## diffusion of the Si vacancy along the coincidence interface of B20 CoSi(001) with N-terminated TiN(111), 6:15 lattice match, 0° rotation, strains of 1.5% and -2.4% in TiN
r²SCAN results
remark: this method missed its lab check; an idealized interface; the host has moments that may be an artifact; not relaxed in its magnetic state; r2SCAN probably overstates its magnetism; the interface was relaxed in a higher electronic state
energy barrier to migration along [100]: 1.32 eV
energy barrier to migration along [010]: 1.75 eV
minimum migration barrier over directions, relative to the bulk value: 0.25 eV
migration barrier in the easiest direction minus the bulk's, plus the segregation energy: -0.89 eV

## reaction H2* + Cl* → HCl* + H* on Al-terminated Al3Ti(110) precovered with 11.4 Cl per nm², 1.4 nm² surface supercell
harmonic transition-state theory on RPBE//rev-vdW-DF2 results
remark: the surface itself rearranges; the layer rearranges into a lower form than its reference; an adsorbed state may be short-lived; the layer has a lower arrangement that the search missed; the barrier may be far too high, as the path may not begin at the reactant's lowest pose; the layer rearranges into a higher form than its reference, and a lower one may exist; may include a further rebuilding of the surface; a lower path, on which other bonds change too, may exist; a lower path may have been missed
lg(k_rev/s⁻¹) at 300 °C, site-normalised, unit coverages: -13.7

## OH-covered amorphous SiO2 (4.1 nm⁻²), etch step (*O)SiF3 + HF(g) + NH3(g) → *OH + NH3(g) + SiF4(g) (HF breaking the last Si-O back bond, with NH3 as the proton's relay; once the site has reacted with 2 HF), one Si at the site coordinated before the step to F at 1.57, 1.57 and 1.57 Å and O at 1.59 Å, 1.45 nm² simulation cell
HSE06-D3(BJ)//r2SCAN+rVV10 results
remark: r2SCAN+rVV10 missed its lab check on barriers; a higher saddle may lie on the way; a lower path may exist; one patch of a glass that a learned potential made; one site of one small amorphous model; the saddle covers only a later part of the step; the saddle may be that of another motion; the surface is metastable, as it has a lower form
activation energy from the initial state: 1.01 eV
effective activation energy Ea,eff (largest uphill climb from any state to a later one, desorption included): 1.78 eV

## β-Ga2O3:Ta (C2/m) with [Ta] = 1.6×10²¹ cm⁻³ (4.17% of the Ga sites), ordered array of neutral impurities, 6 nearest-neighbor O, pure host's r2SCAN lattice, local symmetry Cs, spin-orbit coupling neglected
r²SCAN results
remark: not checked against measurements
Fermi level position above the CBM (pristine host, same electron density, compensating jellium): 1.364 eV

## the aqueous conversion of [Ce(C3H3O4)(H2O)7]³⁺ (tricapped trigonal prismatic, singlet, ligand bound by 2 carboxyl O, protonated at carboxyl O) to [Ce(C3H3O4)(H2O)8]³⁺ (tricapped trigonal prismatic, singlet, ligand bound by 1 carboxyl O, protonated at carboxyl O), balanced by liquid water; ligand, in any protonation state: malonate
LC-ωPBE-D3(BJ)/SMD//B3LYP-D4 with no outer waters results
remark: not checked against measurements
standard ΔG at 25 °C: 10.5 kJ/mol

## Al(CH3)3 on the hfac-covered Rh(211) surface (1.7 hfac nm⁻²), 1.78 nm² cell, hfac: hexafluoroacetylacetonate
rev-vdW-DF2 results
remark: the layer rearranges into a higher form than its reference, and a lower one may exist; an adsorbed state may be short-lived; it may split as it lands; the layer has a lower arrangement that the search missed; the search may have missed a lower arrangement of the layer
q_Bader(ads): 1.16 e
adsorbate-induced work function change: -0.19 eV
highest harmonic wavenumber of the adsorbate: 3070 1/cm

## a-InZnO (In:Zn = 2:1), O atom (bonded to 2 In and 2 Zn at 1.98 to 2.15 Å), defect-free quenched configuration #4
HSE06 on r2SCAN geometries results
remark: such values missed their lab check; a learned potential made the glass
¹⁷O C_Q: -1.80 MHz

## HfCp2Cl2 adsorbed on Si-terminated HfSi(210) (axes b < c < a)
r2SCAN+rVV10//rev-vdW-DF2 results
remark: the same calculation in rev-vdW-DF2 missed its lab check on binding energies
harmonic ΔG_ads at 200 °C, 10 Pa: -0.67 eV
harmonic ΔG_ads at 300 °C, 10 Pa: -0.38 eV
harmonic ΔG_ads at 400 °C, 10 Pa: -0.10 eV

## single Ga_N substitutional defect in the first atomic layer of TiN(100), gallium relaxes away from the ideal site
RPBE on rescaled rev-vdW-DF2 geometries results
remark: the same calculation in rev-vdW-DF2 missed its lab check on pure metals; run without spin, though it may be magnetic
E_sub(Ga_N) with μ_Ga = E(GaH3, g) − 3/2 E(H2) and μ_N = E(NH3, g) − 3/2 E(H2): 0.46 eV
segregation energy relative to the equivalent site 4.3 Å below the surface (negative if this site is favored): -4.40 eV

## a-GaZnO (Ga:Zn = 1:1), Zn atom (neighbours O at 1.84, 1.90 and 1.97 Å; nearest metal Ga at 3.05 Å), defect-free quenched configuration #3
HSE06 ΔSCF on r2SCAN geometries results
remark: not checked against measurements; a learned potential made the glass
Zn 2p core-level binding energy shift relative to the Zn average in the defect-free film: 0.64 eV

## bare wurtzite ZnO(10-10), C atom (in C2H6N; bonded to 3 H and N; one of 2 alike) of the adsorbed product of the step Sn(NMe2)4 → Sn(NMe2)3* + NMe2*, coverage 0.75 per nm²
r2SCAN ΔSCF on r2SCAN+rVV10 geometries results
remark: its lab check passed, but had no case like this; the product may have lower forms
binding energy Eb of the carbon 1s level with respect to the vacuum level of the surface without adsorbates (calibrated to one measured line): 290.10 eV

## the reaction SiH3Cl* → SiH3* + Cl* on Si-terminated NiSi2(111) precovered with 1.7 PF3 per nm², 1.15 nm² cell
r2SCAN+rVV10//rev-vdW-DF2 results
remark: the same calculation in rev-vdW-DF2 missed its lab check on clean surfaces' barriers; only an estimate, as no saddle converged
energy barrier for the surface reaction from the adsorbed initial state: 0.44 eV
transition-state energy relative to that on the clean surface, both referenced to the gas phase: -0.17 eV

## CoSi2 (Fm-3m), cleavage through a sheet of Ge on Si sites in the (111) plane, fluorite-type structure, 2.05 Ge per nm² or 1 per 4 primitive cells of the plane, neutral cell, cut between atomic planes 1.53 Å apart, with Si outermost on both sides
RPBE on rescaled r2SCAN geometries results
remark: not checked against measurements
change in relaxed work of separation per Ge atom (bulk-to-surface segregation energy, negative if embrittling): -0.73 eV
relative change in relaxed cleavage energy compared with the pristine crystal: -8.8 %
relaxed work of separation W_sep (both surfaces combined): 2.39 J/m^2

## amorphous multicomponent oxide with In, Ga and Zn cations in a mole ratio of 1:1:2, H atom (neighbours Zn at 1.71 Å (which has 3 O), Ga at 1.74 Å (4 O); nearest O at 2.51 and 2.58 Å) at interstitial H (charge -1; as H on metal; nearest metals Zn at 1.7 Å, Ga at 1.7 Å, Zn at 2.6 Å, Ga at 3.2 Å and In at 3.3 Å)
r²SCAN results
remark: such values missed their lab check, which had only other elements; a learned potential made the glass; usually not the lowest form at this charge; includes a lasting rearrangement of the glass
quadrupolar coupling C_Q(²H): 0.046 MHz
η (EFG): 0.77

## m-HfO2(-111) carrying 2.3 terminal OH/nm², 2.3 bridging OH/nm² and 2.3 H2O/nm², reaction O-H* + ZrCp(NMe2)3 → O-Zr(C5H5)(NMe2)2* + HNMe2 (first ligand exchange), surface cell area 1.31 nm²
RPBE//r2SCAN+rVV10 results
remark: r2SCAN+rVV10 missed its lab check on barriers
energy barrier measured from the adsorbed state: 0.16 eV
apparent barrier referenced to separated reactants: 0.74 eV
reverse barrier height with respect to the products in their adsorbed state: -0.25 eV

## N_2O≡Si• dangling bond with added S, near the Si4O5N2/Si(001) interface, 4.1 Å into the a-Si4O5N2 from interface 1
HISS results
remark: one site in one model; the site was built around H, so may be tight; a lower structure may be missing; the passivant also bonds to other atoms; not checked against measurements
energy required to remove the S atom to a free neutral atom at fixed defect charge -1: 3.28 eV
energy gained on binding a free sulfur atom when the Fermi level lies at silicon mid-gap: 2.30 eV
binding energy relative to an isolated S atom with the Fermi level at the Si conduction band minimum (positive = bound): 3.01 eV

## indium on the hafnium site near the interface of a-HfO2 on a-InGa3Zn2O8, a-HfO2 side of interface 2, 0.6 Å in, bonded to 6 O, EF = E_VBM of amorphous InGa3Zn2O8, against elemental tetragonal In and hcp Hf
r²SCAN results
remark: one site in one model; includes a wider rearrangement of the stack; not converged with the cell's size; not checked against measurements
formation energy of the defect with charge q = +1: 6.22 eV

## InAl7N8 (Cm), K on In's site, an ordered alloy
HSE06 results
remark: the host's gap may be too narrow
(+2/+1) CTL above the VBM: 0.57 eV
(+2/+1) CTL below the CBM: 3.97 eV
(+1/0) CTL above the VBM: 1.17 eV
(+1/0) CTL below the CBM: 3.37 eV
(0/−1) CTL above the VBM: 1.76 eV
(0/−1) CTL below the CBM: 2.78 eV

## cubic BAs (F-43m), Hf migration by the interstitial mechanism, path: the lowest for long-range travel, charge +2
r²SCAN results
remark: not checked against measurements
minimum eigenvalue of ΔPij = Pij(saddle) − ⟨Pij(ground state)⟩, averaged over orientations, P being the elastic dipole tensor (positive for expansion): -19.5 eV
intermediate principal value of the saddle-point elastic dipole tensor relative to the orientation-averaged ground state (positive = expansive): -1.7 eV
highest principal value of the activation elastic dipole tensor (saddle point minus orientation-averaged ground state, positive for expansion): 30.1 eV

## the reaction Ni(dmap)2* → Ni(dmap)* + dmap* on Al-terminated Ni2Al3(10-11), dmap: 1-dimethylamino-2-propoxide
RPBE//rev-vdW-DF2 results
energy barrier for the surface reaction from the adsorbed initial state: 0.45 eV
saddle-point energy with respect to the gaseous reactant: -2.98 eV

## pristine Al(111) slab, band of the antisymmetric Al-F stretch of F bonded to two Al (one mode per cell) at the reacting site after the step MoF6 → MoF5* + F*, 1.1 nm² supercell
PBEsol results
remark: not checked against measurements; the product may have lower forms
integrated IR absorption intensity per cell, polarised along the surface normal: 1.9 km/mol

## 4-layer GaSe with AbbA BccB CbbC AccA stacking, stacking sequence read from the bottom up, capital letters denote anions
HSE06 on r2SCAN+rVV10 geometries results
remark: not checked against measurements
calculated VBM–CBM gap: 2.13 eV

## breaking of the silicon-silicon bond in Si(OH)3-Si(SiH3)3 (a molecular model of silicon) by HF under aqueous conditions, 1 M etchant, 3 more waters treated explicitly, associative channel
r2SCAN-D4/SMD//B3LYP-D4 results
remark: this method missed its lab check; in ωB97M-V/SMD it lies below a neighboring minimum, so is no barrier from that side
Gibbs free energy of TS3 (H transfer) relative to the separated reactants at 25 °C: 15.4 kJ/mol

## AlN (aluminum nitride), Ca–vacancy defect pair (Ca_Al–Vac_N), charge -1, spin 1/2, about C1 symmetry, nucleus: N with 4 Al at 1.88 Å, 1.88 Å from the atom with the most spin
HSE06 results
¹⁴N principal hyperfine coupling constant (smallest in magnitude): 14.4 MHz
¹⁴N HFC principal value Aii (second largest in magnitude): 14.7 MHz
A(¹⁴N) principal value (largest in magnitude): 19.6 MHz
core polarisation term of the ¹⁴N isotropic HFCC: -1.29 MHz

## vapor-phase conversion of RhCl3 to Rh((CH3)3CNH)Cl2 by protonolysis with (CH3)3CNH2 (byproduct HCl)
PBE0-D3(BJ)//ωB97X-D3(BJ) results
remark: the same calculation in ωB97M-V missed its lab check on transition metals' reaction enthalpies; a ground state's spin is unsure
molar reaction enthalpy ΔrH at T = 298 K: -33.4 kJ/mol

## InSb (F-43m) at a substitutional Si doping level of 4.5×10²⁰ cm⁻³ (In-site dopant fraction x = 3.12%), regular array of uncharged dopant atoms, r2SCAN+rVV10-optimized cell of the undoped host, spin-orbit effects omitted
HSE06 on r2SCAN geometries results
remark: not checked against measurements
folding-corrected band slope dE/dk at the Fermi surface relative to the undoped band's: 1.03
unfolded spectral weight at the Fermi wave vector kF: 95 %
Si character of the band at the Fermi surface: 6.2 %
contribution of the replaced host atom to the band at the Fermi surface before doping: 1.7 %

## the first transition state in the aqueous cleavage of the Si-N bond of Si(OSiH3)3-NHSiH3 (a cluster model of silicon oxynitride) by H2PO4⁻, 3 further explicit waters, etchant at 1 mol/L, associative path; at this point: Si-O forms
B3LYP-D4/C-PCM results
d(Si–N) for the bond to the leaving group: 1.719 Å
magnitude of the imaginary vibrational frequency: 85 1/cm
incipient Si–O bond length: 2.265 Å
∠(incoming group···central atom–leaving group): 81 degrees

## (100) surface of Si0.5Ge0.5 in the 2×1 reconstruction with one Cl at each end of every dimer, etch step (*Si)2GeCl2 → the surface without it + GeCl2(g) (GeCl2 leaving; once the site has reacted with 1 HCl), at the Ge that starts bonded to Cl at 2.17, Cl at 2.19, Si at 2.41 and Si at 2.43 Å, whose 2.43 Å bond breaks, whose 2.41 Å bond breaks, 1.22 nm² cell
r2SCAN+rVV10 results
remark: includes the strain of a crowded layer; one random arrangement of the alloy
zero point correction to the reaction barrier: -0.05 eV
zero-point energy change of reaction, to the separated products: -0.08 eV

## 4H-silicon carbide, pair made of a Mg-on-Si substitution and a vanadium-on-Si substitution, 4H polytype, charge +1, spin 1, on the hexagonal site of Si and the quasi-cubic site of Si, about Cs symmetry, nucleus: Si with 4 C at 1.85 to 1.88 Å, 1.85 Å from the atom with the most spin, mean of 2 alike
DD-PBE0 on HSE06 geometries results
remark: the isotropic part lacks core polarization
Si-29 contact hyperfine constant: 11.1 MHz
anisotropic ²⁹Si hyperfine constant b (A∥ = a + 2b): -0.46 MHz

## ScAl7N8 (Cm), Au at an interstitial site (Au_i), chemically ordered alloy, growth conditions giving the lowest formation energy, Δμ(Au) = 0 eV with respect to elemental Au
r2SCAN with HSE06 band edges results
remark: a lower state may be missing; not checked against measurements
formation energy ΔEf with the Fermi level at the center of the bandgap: 5.79 eV

## amorphous multicomponent oxide with In, Ga and Zn cations in a mole ratio of 1:3:6, Zn atom (bonded to 4 O; 3.88 Å from the defect) at an O vacancy with one H 4.2 Å away (charge -1; as H on metal; the missing O was bonded to 1 Ga and 3 Zn; the metals nearest to the vacant site are Zn at 1.4 Å, Zn at 1.4 Å, Zn at 1.6 Å, Zn at 3.4 Å and Zn at 3.4 Å)
r²SCAN results
remark: such values missed their lab check; a learned potential made the glass; metals trap two of the electrons, and in HSE06 such forms are almost never as stable as charge +1
nuclear quadrupole coupling constant C_Q of ⁶⁷Zn: 19.1 MHz
η (EFG): 0.35

## zinc-blende boron nitride, Mn at an interstitial site (Mn_i)
r²SCAN results
remark: a lower state may be missing
number of unpaired electrons in the +2 charge state: 1
number of unpaired electrons in the +1 charge state: 0.0
number of unpaired electrons in the 0 charge state: 1
number of unpaired electrons in the -1 charge state: 0.0
Mn local moment for q = +2 (PAW sphere): 0.74 μ_B
Mn local moment for q = 0 (PAW sphere): 0.68 μ_B